Simulation summary

DFT-r2SCAN run on monoclinic C5Mn4Y2 (C2/m) finished: enthalpy of formation = -0.18 eV atom⁻¹